At the vdW-DF2 level, MgBiSbF₁₂ (space group P1, triclinic) shows a conduction-band effective mass of 1.45 m₀.
According to HSE06, BaZrAs2O8 (space group P-3) has a conduction-band effective mass of 0.76 m₀.
At the PBEsol level, Ga3AlP2As2 (space group P3m1) (+1.6% uniaxial strain along [1-100]) (remark: doubtful) shows an orientationally averaged electronic relative permittivity εr,∞ of 11.06 and a n_avg (long-wavelength limit, mean over directions) of 3.325.
According to PBEsol, YPd2Al (space group R-3m) has a ⟨ρλ⟩ (orientational average) of 9.698 10⁻¹⁶ Ω m², a ρ0λ within the basal plane of 7.998 10⁻¹⁶ Ω m², a ρ0λ along c of 16.88 10⁻¹⁶ Ω m², a Poisson's ratio (Voigt–Reuss–Hill average) of 0.330, a longitudinal sound speed in the polycrystalline material of 4.498 km/s and a polycrystalline transverse sound velocity of 2.268 km/s.
At the PBEsol0 level, montroydite (mercury oxide) (space group Pnma, orthorhombic) shows a calculated band gap Eg of 2.9 eV. Experiment gives it a band gap of 1.9 eV (montroydite).
At the HSE06 level, YIrAl4Si2 (space group P4/mmm) shows a frequency of the lowest Γ-point optical mode (negative values denote imaginary frequencies) of 30.58 cm-1.
According to r²SCAN, LaAuAl (space group P-62m) has a mean density of states in a window of roughly ±0.2 eV centred on EF of 0.438 states/eV per atom.
According to HSE06, YHfCu₂ (space group P4/mmm, tetragonal) (keeping the YHfZn₂ lattice) has a mean density of states in a window of roughly ±0.2 eV centred on EF of 0.693 states/eV per atom and a Fermi-surface average of vF of 3.880 10⁵ m/s.
According to PBEsol, Ni₂AuCu (space group Cmmm, orthorhombic) (remark: doubtful) has a Fermi-surface average of vF of 2.440 10⁵ m/s.
At the HSE06 level, CdInPTe (space group R3m, rhombohedral) shows a conduction-band effective mass of 0.06 m₀.
At the r²SCAN level, MgZnHg₂S₄ (space group I4̄2m, tetragonal) shows a calculated minimum direct band gap of 1.234 eV.
According to PBEsol, AuAg₂Sn (space group P4/mmm, tetragonal) has a formation energy per atom of -0.1 eV/atom.